Simulation summary

PET-OMat-S (machine-learned potential) predicts that tetragonal Ga7CdBa2 in P-4m2 (remark: without LO-TO splitting) has a highest phonon wavenumber at q = 0 (without LO–TO splitting) of 177 cm-1.
SevenNet-l3i5 (machine-learned potential) predicts that tetragonal ordered Hf0.5Zr0.5TiNiRu in P-4m2 (remark: without LO-TO splitting) has a highest phonon wavenumber at q = 0 (without LO–TO splitting) of 219 cm-1.
DFT-PBEsol predicts that tetragonal Ni2PdMn3Fe6 in P4/mmm (remark: doubtful; without LO-TO splitting) has a highest phonon wavenumber at q = 0 (without LO–TO splitting) of 275 cm-1.
DFT-PBEsol predicts that Pd2BiTe3 in P-3m1 (remark: without LO-TO splitting) has a highest phonon wavenumber at q = 0 (without LO–TO splitting) of 189 cm-1.
PET-OMAD-S (machine-learned potential) predicts that Sr2SbTaO6 in R-3 (at 6 GPa) (remark: without LO-TO splitting) has a highest phonon wavenumber at q = 0 (without LO–TO splitting) of 764 cm-1.
r2SCAN+D3(BJ) gives orthorhombic C5H5BrClN in Pca21 (at 0.5 GPa) (remark: without LO-TO splitting) a highest phonon wavenumber at q = 0 (without LO–TO splitting) of 3236 cm-1.
DFT-PBEsol predicts that hexagonal ordered Na0.75Li0.25AlC in P-6m2 (remark: without LO-TO splitting) has a highest phonon wavenumber at q = 0 (without LO–TO splitting) of 734 cm-1.
PET-OMat-S (machine-learned potential) predicts that orthorhombic CdGePSb in I212121 (remark: without LO-TO splitting) has a highest phonon wavenumber at q = 0 (without LO–TO splitting) of 311 cm-1.
DFT (r2SCAN) gives tetragonal SnPd4Sb in P4mm (remark: without LO-TO splitting) a highest phonon wavenumber at q = 0 (without LO–TO splitting) of 199 cm-1.
GFN1-xTB (tight binding) predicts that monoclinic Mo2WS2Se4 in Cm (remark: doubtful: it relaxed to a cell whose proportions differ from the given one's by over 8%; without LO-TO splitting) has a highest phonon wavenumber at q = 0 (without LO–TO splitting) of 379 cm-1.
CHGNet 0.3.0 (machine-learned potential) gives orthorhombic MoNb2O8 in Cmm2 (remark: without LO-TO splitting) a highest phonon wavenumber at q = 0 (without LO–TO splitting) of 846 cm-1.
rVV10 predicts that monoclinic C2H6Cl2SO in P21 (at 6 GPa) (remark: without LO-TO splitting) has a highest phonon wavenumber at q = 0 (without LO–TO splitting) of 3155 cm-1.
MACE-MPA-0 (machine-learned potential) gives Cu4Al5 in P-1 (remark: without LO-TO splitting) a highest phonon wavenumber at q = 0 (without LO–TO splitting) of 327 cm-1.
DFT-PBEsol gives ZrSc5Ru8In2 in P2/m (remark: without LO-TO splitting) a highest phonon wavenumber at q = 0 (without LO–TO splitting) of 285 cm-1.
PET-OMat-S (machine-learned potential) gives Fe2PtNiSi4 in Amm2 (remark: without LO-TO splitting) a highest phonon wavenumber at q = 0 (without LO–TO splitting) of 426 cm-1.
PET-OMat-S (machine-learned potential) predicts that cubic TiY3N in Pm-3m (remark: without LO-TO splitting) has a highest phonon wavenumber at q = 0 (without LO–TO splitting) of 327 cm-1.
PET-OMat-S (machine-learned potential) gives hexagonal Al3RuHf2 in P63/mmc (remark: without LO-TO splitting) a highest phonon wavenumber at q = 0 (without LO–TO splitting) of 481 cm-1.
PET-OMat-S (machine-learned potential) gives monoclinic SnSi6C3Ge4 in Cm (remark: without LO-TO splitting) a highest phonon wavenumber at q = 0 (without LO–TO splitting) of 758 cm-1.
AM05 predicts that hexagonal CuAgCs2Te2 in P-6m2 (remark: without LO-TO splitting) has a highest phonon wavenumber at q = 0 (without LO–TO splitting) of 176 cm-1.
EAM (force field) predicts that hexagonal Ni5Mo in P-62m (remark: without LO-TO splitting) has a highest phonon wavenumber at q = 0 (without LO–TO splitting) of 293 cm-1.
DFT-PBEsol predicts that tetragonal Ca4AsS2Cl in I4/mmm (remark: without LO-TO splitting) has a highest phonon wavenumber at q = 0 (without LO–TO splitting) of 235 cm-1.
DFT-PBEsol gives a sheet of C3NH5Br (remark: without LO-TO splitting) a highest phonon wavenumber at q = 0 (without LO–TO splitting) of 3109 cm-1.
SevenNet-l3i5 (machine-learned potential) gives SrY2F8 in P4/mmm (remark: without LO-TO splitting) a highest phonon wavenumber at q = 0 (without LO–TO splitting) of 448 cm-1.
DFT (LDA) gives cubic Laves phase Ir2U (remark: doubtful; without LO-TO splitting) a highest phonon wavenumber at q = 0 (without LO–TO splitting) of 261 cm-1.
EAM (force field) predicts that hexagonal Ag2Ni7 in P-62m (remark: without LO-TO splitting) has a highest phonon wavenumber at q = 0 (without LO–TO splitting) of 275 cm-1.
PET-OMAD-S+D3(BJ) (machine-learned potential) predicts that Cu2SnS2Se in Cmc21 (remark: without LO-TO splitting) has a highest phonon wavenumber at q = 0 (without LO–TO splitting) of 352 cm-1.
DFT-PBEsol predicts that monoclinic Al7Cu6Co in P2/m (remark: without LO-TO splitting) has a highest phonon wavenumber at q = 0 (without LO–TO splitting) of 351 cm-1.
PET-OMat-S (machine-learned potential) predicts that trigonal Pt9FeMn2 in P-3m1 (remark: without LO-TO splitting) has a highest phonon wavenumber at q = 0 (without LO–TO splitting) of 199 cm-1.
DFT-PBEsol gives orthorhombic ZnLu2Si2 in Immm (remark: without LO-TO splitting) a highest phonon wavenumber at q = 0 (without LO–TO splitting) of 390 cm-1.
DFT-PBEsol gives orthorhombic ordered In0.75Ga0.25As0.5Sb0.5 in Pmm2 (remark: without LO-TO splitting) a highest phonon wavenumber at q = 0 (without LO–TO splitting) of 225 cm-1.
DFT-PBEsol predicts that rhombohedral Zr5Si2C3 in R-3m (remark: without LO-TO splitting) has a highest phonon wavenumber at q = 0 (without LO–TO splitting) of 609 cm-1.
DFT (r2SCAN) gives hexagonal CuKH3 in P63/mmc (remark: without LO-TO splitting) a highest phonon wavenumber at q = 0 (without LO–TO splitting) of 1391 cm-1.